{"compound": "Y-Hf-Ir compound YHf3Ir2", "space_group": "#26", "system": "partner: W(110), face: (0 1 0)", "method": "r2SCAN", "adhesion work on the W(110) surface (r2SCAN meta-GGA) [J/m^2]": 3.32}